First-principles data

Zr3Pd5 (space group P4/mmm), neutral Pd vacancy (site 1 of 3), 32-atom cell, Zr-rich by MACE-MPA-0 (machine-learned potential) → formation energy 1.22 eV